Computed values

## TiN (titanium nitride) (No. 225), copper diffusion via vacancies, on the N sublattice, in a pair with one N vacancy
HSE06 on r2SCAN geometries results
remark: not checked against measurements; a hybrid on so coarse a k-mesh is unreliable in a metal; activation energies built on it missed their lab check
migration barrier (in all three dimensions): 2.70 eV

## gas-phase reaction Ag(hfac)(NMe3) → Ag(hfac) + NMe3, hfac: hexafluoroacetylacetonato
CCSD(T)//PBE0-D3(BJ) results
remark: not checked against measurements
bond dissociation enthalpy at 298 K: 124.4 kJ/mol

## ferroelectric lithium niobate, Mo_Li
G₀W₀@r2SCAN + r2SCAN relaxation energies results
remark: less sure for a partly filled d or f shell; an unsure finite-size correction; the host's gap is unsure; not converged with the cell's size; not checked against measurements
transition level above valence band (+5/+4): 2.64 eV

## a 5-atom Pd cluster on bare tetragonal W2N(001), of the β-Mo2N type, lowest form found, unreacted with the surface
RPBE results
remark: the same calculation in r2SCAN+rVV10 missed its lab check; this method wrongly makes the bulk metal magnetic; the surface is metastable, as it has a lower form
energy per atom relative to the bulk metal: -0.52 eV